DFT-LDA run on α-SnS [Pnma], +1.5% biaxial strain in the (001) plane finished: E_strain = 1.866 meV per atom, average in-plane normal stress (+ tensile, − compressive) = 0.847 GPa
EAM (force field) run on Mg2Ti3 [R-3m, No. 166], under biaxial strain of -1.6% in the (0001) plane finished: E_strain = 6.971 meV per atom, average in-plane normal stress (+ tensile, − compressive) = -3.711 GPa